ZrSnGeSiO8 (space group I-4) | PBEsol | formation energy referenced to the I-4 phases of Zr2GeSiO8 and Sn2GeSiO8: -6.073 meV per atom